According to HSEsol, Na2SnTe2 (P-3m1) has an atomic volume of 31 Å³ per atom. According to r2SCAN, KMn2P2 (I4/mmm) has a largest atomic magnetic moment of 3.45 Bohr magnetons, a magnetic polarization J of 0.00 T, an abs((N_↑ − N_↓)/(N_↑ + N_↓)) at EF of 0.0 % and an E(lowest non-FM order) − E(FM) of -297 meV per magnetic atom. At the r2SCAN level, Cu₂ZnTiS₄ (P4̄2m) shows a heat of formation of -0.8 eV/atom. According to r2SCAN, Mn₂CuBe₆ (P3̄m1) (NSP calculation) has an atomic volume of 9 Å³ per atom. At the r2SCAN level, AgSnSe₂ (silver tin diselenide) (R3̄m) shows a B0 of 67 GPa. At the r2SCAN level, CeRu₂P₂ (I4/mmm) shows a largest atomic magnetic moment of 0.71 Bohr magnetons, a magnetic polarization J of 0.09 T, an abs((N_↑ − N_↓)/(N_↑ + N_↓)) at EF of 30 % and an E(lowest non-FM order) − E(FM) of 2 meV per magnetic atom. According to constrained RPA (on r2SCAN's bands without spin), RbMnCl3 (Pm-3m) (bands: r2scan) has an on-site Coulomb repulsion U in the frontier d bands from constrained RPA of 5.0 eV, a Hund's exchange JH of the frontier d bands from constrained RPA of 0.52 eV, a frontier d-band interaction-to-bandwidth ratio U/W (cRPA) of 1.55 and a ratio of the intersite electron-transfer energy cost to the hopping-induced orbital broadening of 3.36. According to HSE06, Lu₂CI₂ (P3̄m1) has a calculated smallest direct band-gap energy Eg,dir of 1.79 eV. At the HSE06 level, K₃OF (R3c) shows a calculated smallest direct band-gap energy Eg,dir of 2.52 eV. At the r2SCAN+rVV10 level, GdBrF₂ (R3̄m) shows a density of 6.34 g/cm³, a signed distance to the hull of all other phases (positive above) of -16 meV/atom and a cohesive energy per atom of 5.59 eV/atom. At the r2SCAN level, Cs4K2(O2)3 (Immm) shows an atomic volume of 24 Å³ per atom. At the PBEsol level, TlCdVO4 (Cc) shows a net magnetic moment μ of 0.0 Bohr magnetons per atom.